Simulation summary

Calculations on an O atom (neighbours Ga at 1.90 Å (which has 4 O), Ga at 1.96 Å (3 O), Ga at 1.99 Å (4 O); 2.03 Å from the defect) at an O vacancy (charge 0; the missing O was bonded to 2 Ga and 1 Zn; nearest metals Ga at 1.7 Å, Ga at 1.8 Å, Zn at 1.9 Å, Zn at 2.9 Å and Zn at 3.6 Å) in low-density a-InGaZnO₄ (ρ = 5.24 g/cm³) with r2SCAN with half a core hole (remark: such values missed their lab check; a learned potential made the glass) yield an O K-edge XAS onset shift vs. the same atom in the defect-free structure of -0.06 eV and an E_centroid(with defect) − E_centroid(without defect) for the same atom's O K-edge absorption of -0.35 eV.